Computed values

Within DFT-r2SCAN, MnFeCo2Ga4 intermetallic (C2/m) is found to have a formation enthalpy of -0.12 eV atom⁻¹.

Within DFT-r2SCAN, SrPdF4 (strontium palladium fluoride) (Fddd) is found to have a formation enthalpy of -2.76 eV atom⁻¹.

WFeP2 (tungsten iron phosphide) (P63/mmc) was studied in DFT-r2SCAN, where its formation enthalpy equals -0.41 eV atom⁻¹.

Within r2SCAN+rVV10, CeAg3I8 (cerium silver iodide) (R-3m) is found to have a formation enthalpy of -0.65 eV atom⁻¹.

CaPt3AuB (calcium platinum gold boride) (P6/mmm) was studied in DFT-r2SCAN, where its formation enthalpy equals -0.75 eV atom⁻¹.

Within DFT-r2SCAN, AgAl intermetallic (P4/nmm) is found to have a formation enthalpy of -0.03 eV atom⁻¹.

BaAu2AlSe4 (barium gold aluminum selenide) (I222) was studied in r2SCAN+rVV10, where its formation enthalpy equals -0.94 eV atom⁻¹.

Within DFT-r2SCAN, Sc5As2Se2 (Cmce) is found to have a formation enthalpy of -1.44 eV atom⁻¹.

La6P2SeS3 (C2/m) was studied in r2SCAN+rVV10, where its formation enthalpy equals -2.26 eV atom⁻¹.

Within DFT-r2SCAN, NiPtGe2 (nickel platinum germanide) (Pmn21) is found to have a formation enthalpy of -0.35 eV atom⁻¹.

Within r2SCAN+rVV10, AgAu2AlTe4 (silver gold aluminum telluride) (I-42m) is found to have a formation enthalpy of -0.12 eV atom⁻¹.

LiSrIrF6 (lithium strontium iridium fluoride) (P312) was studied in DFT-r2SCAN, where its formation enthalpy equals -2.81 eV atom⁻¹.